First-principles data

We ran r²SCAN on La6Ac2O10NF (Pm) and found that its shear modulus is 39 GPa and its Young's modulus is 105 GPa.
When CrSb2O6 (P-3) is calculated with r2SCAN+U, the shear modulus is 88 GPa and the Young's modulus is 226 GPa.
When Y3AlBr3 (Pm-3m, No. 221) is calculated with r2SCAN+rVV10, the shear modulus is 34 GPa and the Young's modulus is 83 GPa.
We ran r²SCAN on MnFe6Al3 (P21/m, No. 11) and found that its shear modulus is 67 GPa and its Young's modulus is 171 GPa.
We ran r²SCAN on Ca5LaCoGe5 (P21/m, No. 11) and found that its shear modulus is 34 GPa and its Young's modulus is 82 GPa.
When Pt3AuS4 (Cmmm, No. 65) is calculated with r²SCAN, the shear modulus is 26 GPa and the Young's modulus is 74 GPa.
We ran r²SCAN on orthorhombic Gd2TiO5 and found that its shear modulus is 66 GPa and its Young's modulus is 172 GPa.
We ran r2SCAN+rVV10 on Zn3BeTe4 (P63mc, No. 186) and found that its shear modulus is 28 GPa and its Young's modulus is 72 GPa.
When Sc2Ge3Br6Cl6 (P-31m) is calculated with r2SCAN+rVV10, the shear modulus is 9 GPa and the Young's modulus is 23 GPa.
We ran r²SCAN on Be2TeO5 (C2/c) and found that its shear modulus is 89 GPa and its Young's modulus is 215 GPa.
We ran r²SCAN on SrFeO4 (P21/c, No. 14) and found that its shear modulus is 28 GPa and its Young's modulus is 72 GPa.
When Mg5InGa6Al3Te20 (C2, No. 5) is calculated with r²SCAN, the shear modulus is 17 GPa and the Young's modulus is 42 GPa.
When AlGe2AsO8 (C2/c, No. 15) is calculated with r2SCAN+rVV10, the shear modulus is 154 GPa and the Young's modulus is 386 GPa.
When TiMnCo (Cmcm, No. 63) is calculated with r²SCAN, the shear modulus is 87 GPa and the Young's modulus is 214 GPa.
We ran r2SCAN+rVV10 on Ca3Y3ScAl6Sn3O24 (R-3c, No. 167) and found that its shear modulus is 85 GPa and its Young's modulus is 215 GPa.
When Nd7Ni6In2Sn (Amm2) is calculated with r²SCAN, the shear modulus is 25 GPa and the Young's modulus is 66 GPa.